DFT results

Within r2SCAN-L, orthorhombic MoCu5 in Cmmm, orthorhombic (keeping the MoNi5 lattice) is found to have a calculated electronic band gap of 0.0 eV. Within PET-OMAD-S (machine-learned potential), rhombohedral Sc3In3GaN7 in R3m, rhombohedral is found to have a bulk modulus K of 190 GPa. cubic RbKS in F-43m, cubic was studied in LDA (remark: doubtful), where its directionally averaged hole effective mass (harmonic mean) equals 3.040 m0. Within r²SCAN, tetragonal ZrNi2Si2 in I4/mmm, tetragonal (-0.75% (110) biaxial strain) (remark: without LO-TO splitting) is found to have a maximum zone-center phonon frequency (no LO-TO splitting) of 503 cm⁻¹.